Computed values

| Crystal | Space group | System | Theory | Remark | Result |
|---|---|---|---|---|---|
| CmCl3 | P6_3/m, #176 | (10-10)-oriented surface, 12.7 Å thick layer | DFT-HSE06 | - | largest atomic spin magnetic moment 6.783 Bohr magnetons |
| Y2FeIr4P3 | P-4m2, #115 | Ni(Fe) defect, 1 out of 4 | PBEsol+DMFT | - | largest long-lived d-shell local moment in the paramagnetic state 2.244 Bohr magnetons; largest unscreened (instantaneous) d-shell local moment 2.539 Bohr magnetons |
| ordered Hf0.75Zr0.25S1.5Se0.5 | Pm, #6 | S(i)[0] defect, 24-atom supercell, referenced to the pure elements | HSE06+D3(BJ) | doubtful: it includes the strain energy of another functional's geometry | formation energy E_f 0.83 eV |
| Ba2Ag2Se3 | P-1, #2 | Pb(Ag) defect (site 2 of 2), 1 out of 8 | r2SCAN+rVV10 | - | total spin magnetic moment of the cell 1 Bohr magnetons; largest atomic spin magnetic moment 0.229 Bohr magnetons |
| bismuth dioxide | C2/c, #15 | P(Bi) defect (6-fold site), 1 out of 12 | PET-MAD-S 1.6 (machine-learned potential) | - | energy of substitution -2.35 eV |
| PdAuAg | C2, #5 | (100)-oriented surface, 9.2 Å thick layer | DFT-PBEsol | - | workfunction 5.08 eV |
| Pt4CuSe8 | R-3m, #166 | S(Se) defect (3-fold site), 1 out of 16 | GFN1-xTB (tight binding) | - | density of states N(E) averaged over approximately E_F ± 0.4 eV 0.364 states/eV per atom |
| ordered Hf0.5ZrTi0.5SO3 | C2, #5 | - | rMS-RPBEl | - | enthalpy of formation -2.54 eV atom⁻¹ |
| orthorhombic BaCu2Se2 | - | (001)-oriented surface, 10.6 Å thick layer | DFT-HSE06 | - | EA 2.00 eV |
| rock-salt neptunium monoselenide | - | - | DFT-PBEsol | - | mean atomic volume 23.0 Å^3/atom |
| La3ScZn4 | P4/mmm, #123 | (110)-oriented surface, 12.3 Å thick layer | HSE03 | - | workfunction 3.16 eV |
| Al6P2As3Sb | P3m1 | Te substituting for As (site 3 of 3), 1 in 12 | DFT-HSE06 | - | energy of substitution 1.48 eV |
| Ga6P3As2Sb | Pm, #6 | - | Hartree-Fock | - | calculated widest band gap in the vicinity of the Fermi level 6.412 eV; calculated ε(lowest unoccupied) − ε(highest occupied) 6.412 eV |
| MgAg2TiS4 | I-4, #82 | (100)-oriented surface, 5.6 Å thick layer | PET-OMAD-S (machine-learned potential) | - | surface energy per unit area 0.38 J m⁻² |
| Cs2AuBi | Cmcm, #63 | V(Cs)[0] defect, 32-atom supercell, referenced to the pure elements | BEEF-vdW | doubtful: it includes the strain energy of another functional's geometry | formation energy E_f 1.11 eV |
| LiCo6Ge6 | P-31m | - | DFT-r2SCAN | - | density of states N(E) averaged over approximately E_F ± 0.4 eV 0.712 states/eV per atom |
| CdAs2 | I4122 | Ni substituting for Cd, 1 in 8 | DFT (LDA) | doubtful: it includes the strain energy of another functional's geometry | energy of substitution 1.18 eV |
| WCr2PtN | P4/mmm, #123 | V(Pt)[0] defect, 40-atom supercell, referenced to the pure elements | DFT-r2SCAN | doubtful: it includes the strain energy of another functional's geometry | formation energy E_f 1.93 eV |
| SrMg8Zn4 | C2/m, #12 | Mg(Zn)[0] defect, 26-atom supercell, referenced to the pure elements | MS-PBEl | doubtful: it includes the strain energy of another functional's geometry | formation energy E_f 0.47 eV |
| BaMn2Ge2 | I4/mmm, #139 | (100)-oriented surface, 6.0 Å thick layer | DFT-HSE06 | doubtful: it includes the strain energy of another functional's geometry | surface energy per unit area 1.24 J m⁻² |
| tritin tetroxide | P2_1/c, #14 | Ta(Sn) defect (3-fold site), 1 out of 12 | rVV10 | doubtful: the cell isn't fully relaxed | energy of substitution 0.41 eV |
| TiRuAl5 | P4/mmm, #123 | Ru(Al)[0] defect (11-fold site), 28-atom supercell, referenced to the pure elements | DFT-r2SCAN | - | formation energy E_f 0.71 eV |
| As2Sb2TeSe2 | Pm, #6 | - | PET-MAD-S 1.6 (machine-learned potential) | doubtful: it includes the strain energy of another functional's geometry | enthalpy of formation -0.06 eV atom⁻¹ |
| Ti2AlSn | P4/mmm, #123 | V(Al)[0] defect, supercell size: 32 atoms | DFT-PBEsol | - | density of states N(E) averaged over approximately E_F ± 0.4 eV 0.849 states/eV per atom |
| Mg7CuO8 | P4/mmm | neutral Mg vacancy (site 2 of 4), 64-atom cell, from the pure elements | DFT-PBEsol | - | formation energy E_f 5.96 eV |
| Sn3Ge4 | Cm, #8 | V(Ge)[0] defect (site 2 of 8), Sn-rich case, periodic cell with 42 atoms | DFT-PBEsol | - | formation energy E_f 1.16 eV |
| V4Pt | R-3m, #166 | (10-11)-oriented surface, 10.5 Å thick layer | DFT-r2SCAN | - | surface energy per unit area 2.96 J m⁻² |
| MgY2HfO6 | P2_1/c, #14 | - | r2SCAN+D3(BJ) | - | electron effective mass 1.11 mₑ |
| RaCd2As2 | P-3m1 | (11-20) surface, 9.1 Å film | DFT-PBEsol | - | surface energy per unit area 0.55 J m⁻² |
| TaW3S6Se2 | P-6m2, #187 | - | rVV10 | - | mean atomic volume 19.6 Å^3/atom |
| PtAu4Ag4 | I4/mmm, #139 | - | DFT-r2SCAN | - | lattice parameter a 8.600 Å; unit-cell edge length c 4.164 Å; density 15.25 g/cm^3; mean nearest-neighbour (NN) spacing 2.837 Å; smallest interatomic separation 2.837 Å |
| Sn8TeS7 | Cm | - | r2SCAN+rVV10 | - | mean atomic volume 25.9 Å^3/atom |